First-principles data

Task: estimate the DFT-r2SCAN result for 119Sn Mössbauer spectroscopy of barium tin phosphide (Ba₈Sn₂P) (space group C2/m).
Answer: Sn Mössbauer isomer shift with respect to CaSnO₃ or SnO₂ 1.93 mm/s, quadrupole splitting ΔE_Q of Sn -0.79 mm/s, principal EFG component V_zz at the Sn site 8.83 ×10²¹ V/m² and electric field gradient asymmetry η at the tin nucleus 0.68

Task: estimate the DFT-r2SCAN result for 119Sn Mössbauer spectroscopy of intermetallic MgRhSn (space group F4̄3m).
Answer: Sn Mössbauer isomer shift with respect to CaSnO₃ or SnO₂ 1.74 mm/s and quadrupole splitting ΔE_Q of Sn 0.00 mm/s

Q: What does r2SCAN+rVV10 give for 119Sn Mössbauer spectroscopy of calcium tin oxide (CaSn₂O₃) (space group Pnma)?
A: The Sn Mössbauer isomer shift with respect to CaSnO₃ or SnO₂ is 2.50 mm/s, the quadrupole splitting ΔE_Q of Sn is 2.27 mm/s, the principal EFG component V_zz at the Sn site is -27.0 ×10²¹ V/m² and the electric field gradient asymmetry η at the tin nucleus is 0.31.

Q: What does DFT-r2SCAN give for 119Sn Mössbauer spectroscopy of AgSnTeO₆ (space group C2/c)?
A: The Sn Mössbauer isomer shift with respect to CaSnO₃ or SnO₂ is 0.18 mm/s, the quadrupole splitting ΔE_Q of Sn is -0.94 mm/s, the principal EFG component V_zz at the Sn site is 10.2 ×10²¹ V/m² and the electric field gradient asymmetry η at the tin nucleus is 0.85.

Task: estimate the r2SCAN+rVV10 result for 119Sn Mössbauer spectroscopy of Sn₂PO₄ (space group C2).
Answer: Sn Mössbauer isomer shift with respect to CaSnO₃ or SnO₂ 2.94 mm/s, quadrupole splitting ΔE_Q of Sn 2.27 mm/s, principal EFG component V_zz at the Sn site -24.2 ×10²¹ V/m² and electric field gradient asymmetry η at the tin nucleus 0.92

Q: What does r2SCAN+rVV10 give for 119Sn Mössbauer spectroscopy of intermetallic GaSn₂Bi (space group P4/mmm)?
A: The Sn Mössbauer isomer shift with respect to CaSnO₃ or SnO₂ is 2.96 mm/s, the quadrupole splitting ΔE_Q of Sn is -0.26 mm/s, the principal EFG component V_zz at the Sn site is 2.81 ×10²¹ V/m² and the electric field gradient asymmetry η at the tin nucleus is 0.87.

Task: estimate the DFT-r2SCAN result for 119Sn Mössbauer spectroscopy of rhodium tin boride (Rh₃SnB) (space group R3̄m).
Answer: Sn Mössbauer isomer shift with respect to CaSnO₃ or SnO₂ 1.77 mm/s, quadrupole splitting ΔE_Q of Sn -0.95 mm/s, principal EFG component V_zz at the Sn site 11.5 ×10²¹ V/m² and electric field gradient asymmetry η at the tin nucleus 0.00

Q: What does DFT-r2SCAN give for 119Sn Mössbauer spectroscopy of intermetallic Pd₄Sn (space group Fdd2)?
A: The Sn Mössbauer isomer shift with respect to CaSnO₃ or SnO₂ is 1.52 mm/s, the quadrupole splitting ΔE_Q of Sn is -0.44 mm/s, the principal EFG component V_zz at the Sn site is 5.23 ×10²¹ V/m² and the electric field gradient asymmetry η at the tin nucleus is 0.24.

Task: estimate the r2SCAN+rVV10 result for the 119Sn Mössbauer spectrum of Sc2SnSe4 (space group C2/m).
Answer: Sn Mössbauer isomer shift with respect to CaSnO₃ or SnO₂ 3.93 mm/s, quadrupole splitting ΔE_Q of Sn 0.27 mm/s, principal EFG component V_zz at the Sn site -3.21 ×10²¹ V/m² and electric field gradient asymmetry η at the tin nucleus 0.34

Q: What does r2SCAN+rVV10 give for 119Sn Mössbauer spectroscopy of gallium tin telluride (Ga₄SnTe₇) (space group Pmn2₁)?
A: The Sn Mössbauer isomer shift with respect to CaSnO₃ or SnO₂ is 3.31 mm/s, the quadrupole splitting ΔE_Q of Sn is 1.08 mm/s, the principal EFG component V_zz at the Sn site is -11.7 ×10²¹ V/m² and the electric field gradient asymmetry η at the tin nucleus is 0.86.

Q: What does DFT-r2SCAN give for the 119Sn Mössbauer spectrum of SrIn6Sn2 (space group P-3m1)?
A: The Sn Mössbauer isomer shift with respect to CaSnO₃ or SnO₂ is 2.43 mm/s, the quadrupole splitting ΔE_Q of Sn is 0.44 mm/s, the principal EFG component V_zz at the Sn site is -5.26 ×10²¹ V/m² and the electric field gradient asymmetry η at the tin nucleus is 0.00.

Task: estimate the DFT-r2SCAN result for the 119Sn Mössbauer spectrum of Ca3Pd4Sn2P2 (space group P-3m1).
Answer: Sn Mössbauer isomer shift with respect to CaSnO₃ or SnO₂ 1.96 mm/s, quadrupole splitting ΔE_Q of Sn 0.33 mm/s, principal EFG component V_zz at the Sn site -4.03 ×10²¹ V/m² and electric field gradient asymmetry η at the tin nucleus 0.00

Q: What does r2SCAN+rVV10 give for 119Sn Mössbauer spectroscopy of potassium tin vanadium selenide (KSnVSe₄) (space group Pm)?
A: The Sn Mössbauer isomer shift with respect to CaSnO₃ or SnO₂ is 1.55 mm/s, the quadrupole splitting ΔE_Q of Sn is -0.18 mm/s, the principal EFG component V_zz at the Sn site is 2.16 ×10²¹ V/m² and the electric field gradient asymmetry η at the tin nucleus is 0.20.

Task: estimate the r2SCAN+rVV10 result for 119Sn Mössbauer spectroscopy of zirconium tin fluoride (ZrSnF₆) (space group Cmme).
Answer: Sn Mössbauer isomer shift with respect to CaSnO₃ or SnO₂ 4.28 mm/s, quadrupole splitting ΔE_Q of Sn 0.60 mm/s, principal EFG component V_zz at the Sn site -6.97 ×10²¹ V/m² and electric field gradient asymmetry η at the tin nucleus 0.44

Q: What does r2SCAN+rVV10 give for the 119Sn Mössbauer spectrum of Cs2Hg2SnBr4 (space group I4/mmm)?
A: The Sn Mössbauer isomer shift with respect to CaSnO₃ or SnO₂ is 3.44 mm/s, the quadrupole splitting ΔE_Q of Sn is 1.59 mm/s, the principal EFG component V_zz at the Sn site is -19.1 ×10²¹ V/m² and the electric field gradient asymmetry η at the tin nucleus is 0.00.

Task: estimate the DFT-r2SCAN result for the 119Sn Mössbauer spectrum of BaPdInSn2 (space group I4mm).
Answer: Sn Mössbauer isomer shift with respect to CaSnO₃ or SnO₂ 2.19 mm/s, quadrupole splitting ΔE_Q of Sn -1.46 mm/s, principal EFG component V_zz at the Sn site 16.6 ×10²¹ V/m² and electric field gradient asymmetry η at the tin nucleus 0.59

Task: estimate the DFT-r2SCAN result for 119Sn Mössbauer spectroscopy of intermetallic Ag₅ZnSn (space group P4/mmm).
Answer: Sn Mössbauer isomer shift with respect to CaSnO₃ or SnO₂ 2.08 mm/s, quadrupole splitting ΔE_Q of Sn 0.31 mm/s, principal EFG component V_zz at the Sn site -3.71 ×10²¹ V/m² and electric field gradient asymmetry η at the tin nucleus 0.00

Task: estimate the DFT-r2SCAN result for 119Sn Mössbauer spectroscopy of strontium tin ruthenium oxide (Sr₄SnRuO₈) (space group P4/mmm).
Answer: Sn Mössbauer isomer shift with respect to CaSnO₃ or SnO₂ 0.01 mm/s, quadrupole splitting ΔE_Q of Sn 0.00 mm/s, principal EFG component V_zz at the Sn site -0.006 ×10²¹ V/m² and electric field gradient asymmetry η at the tin nucleus 0.00

Task: estimate the DFT-r2SCAN result for 119Sn Mössbauer spectroscopy of intermetallic YGaSn (space group I4₁md).
Answer: Sn Mössbauer isomer shift with respect to CaSnO₃ or SnO₂ 1.73 mm/s, quadrupole splitting ΔE_Q of Sn -0.71 mm/s, principal EFG component V_zz at the Sn site 7.71 ×10²¹ V/m² and electric field gradient asymmetry η at the tin nucleus 0.86

Q: What does DFT-r2SCAN give for 119Sn Mössbauer spectroscopy of Sc₃RhGaAl₂Sn₂ (space group Amm2)?
A: The Sn Mössbauer isomer shift with respect to CaSnO₃ or SnO₂ is 1.72 mm/s, the quadrupole splitting ΔE_Q of Sn is 0.95 mm/s, the principal EFG component V_zz at the Sn site is -11.0 ×10²¹ V/m² and the electric field gradient asymmetry η at the tin nucleus is 0.44.

Task: estimate the DFT-r2SCAN result for 119Sn Mössbauer spectroscopy of intermetallic Sc₆RhSn₂ (space group P6̄2m).
Answer: Sn Mössbauer isomer shift with respect to CaSnO₃ or SnO₂ 1.81 mm/s, quadrupole splitting ΔE_Q of Sn -1.37 mm/s, principal EFG component V_zz at the Sn site 16.5 ×10²¹ V/m² and electric field gradient asymmetry η at the tin nucleus 0.00

Q: What does r2SCAN+rVV10 give for 119Sn Mössbauer spectroscopy of tin tantalum telluride (SnTa₂Te₄) (space group P2₁/c)?
A: The Sn Mössbauer isomer shift with respect to CaSnO₃ or SnO₂ is 2.03 mm/s, the quadrupole splitting ΔE_Q of Sn is 3.21 mm/s, the principal EFG component V_zz at the Sn site is -35.7 ×10²¹ V/m² and the electric field gradient asymmetry η at the tin nucleus is 0.73.

Q: What does DFT-r2SCAN give for 119Sn Mössbauer spectroscopy of potassium beryllium tin fluoride (K₂Be₂SnF₈) (space group R3̄m)?
A: The Sn Mössbauer isomer shift with respect to CaSnO₃ or SnO₂ is 4.68 mm/s, the quadrupole splitting ΔE_Q of Sn is 0.56 mm/s, the principal EFG component V_zz at the Sn site is -6.78 ×10²¹ V/m² and the electric field gradient asymmetry η at the tin nucleus is 0.00.

Q: What does DFT-r2SCAN give for 119Sn Mössbauer spectroscopy of intermetallic LiPd₂Sn₂ (space group P3̄m1)?
A: The Sn Mössbauer isomer shift with respect to CaSnO₃ or SnO₂ is 1.79 mm/s, the quadrupole splitting ΔE_Q of Sn is 1.12 mm/s, the principal EFG component V_zz at the Sn site is -13.5 ×10²¹ V/m² and the electric field gradient asymmetry η at the tin nucleus is 0.00.

Task: estimate the DFT-r2SCAN result for 119Sn Mössbauer spectroscopy of calcium scandium tin oxide (Ca₂Sc₂Sn₂O) (space group I4/mmm).
Answer: Sn Mössbauer isomer shift with respect to CaSnO₃ or SnO₂ 1.79 mm/s, quadrupole splitting ΔE_Q of Sn 0.13 mm/s, principal EFG component V_zz at the Sn site -1.61 ×10²¹ V/m² and electric field gradient asymmetry η at the tin nucleus 0.00

Task: estimate the DFT-r2SCAN result for the 119Sn Mössbauer spectrum of Hf2SnN (space group R3m).
Answer: Sn Mössbauer isomer shift with respect to CaSnO₃ or SnO₂ 1.95 mm/s, quadrupole splitting ΔE_Q of Sn 2.05 mm/s, principal EFG component V_zz at the Sn site -24.8 ×10²¹ V/m² and electric field gradient asymmetry η at the tin nucleus 0.00

Q: What does r2SCAN+rVV10 give for 119Sn Mössbauer spectroscopy of palladium tin telluride (PdSnTe₃) (space group P2₁/m)?
A: The Sn Mössbauer isomer shift with respect to CaSnO₃ or SnO₂ is 3.04 mm/s, the quadrupole splitting ΔE_Q of Sn is -0.31 mm/s, the principal EFG component V_zz at the Sn site is 3.56 ×10²¹ V/m² and the electric field gradient asymmetry η at the tin nucleus is 0.60.

Task: estimate the DFT-r2SCAN result for the 119Sn Mössbauer spectrum of Ag3ZnSn (space group P21/m).
Answer: Sn Mössbauer isomer shift with respect to CaSnO₃ or SnO₂ 2.28 mm/s, quadrupole splitting ΔE_Q of Sn 0.61 mm/s, principal EFG component V_zz at the Sn site -7.21 ×10²¹ V/m² and electric field gradient asymmetry η at the tin nucleus 0.27

Task: estimate the DFT-r2SCAN result for the 119Sn Mössbauer spectrum of Li2Sn (space group Cmcm).
Answer: Sn Mössbauer isomer shift with respect to CaSnO₃ or SnO₂ 2.07 mm/s, quadrupole splitting ΔE_Q of Sn 2.00 mm/s, principal EFG component V_zz at the Sn site -23.9 ×10²¹ V/m² and electric field gradient asymmetry η at the tin nucleus 0.25

Q: What does DFT-r2SCAN give for 119Sn Mössbauer spectroscopy of intermetallic Sc₅Ru₆Sn (space group Cmmm)?
A: The Sn Mössbauer isomer shift with respect to CaSnO₃ or SnO₂ is 1.29 mm/s, the quadrupole splitting ΔE_Q of Sn is 0.06 mm/s, the principal EFG component V_zz at the Sn site is -0.62 ×10²¹ V/m² and the electric field gradient asymmetry η at the tin nucleus is 0.70.

Q: What does DFT-r2SCAN give for 119Sn Mössbauer spectroscopy of intermetallic Mg₇Sn (space group P6̄m2)?
A: The Sn Mössbauer isomer shift with respect to CaSnO₃ or SnO₂ is 2.27 mm/s, the quadrupole splitting ΔE_Q of Sn is -0.28 mm/s, the principal EFG component V_zz at the Sn site is 3.33 ×10²¹ V/m² and the electric field gradient asymmetry η at the tin nucleus is 0.00.

Task: estimate the DFT-r2SCAN result for the 119Sn Mössbauer spectrum of Ag2BiSnSe4 (space group R3m).
Answer: Sn Mössbauer isomer shift with respect to CaSnO₃ or SnO₂ 3.35 mm/s, quadrupole splitting ΔE_Q of Sn -0.07 mm/s, principal EFG component V_zz at the Sn site 0.90 ×10²¹ V/m² and electric field gradient asymmetry η at the tin nucleus 0.00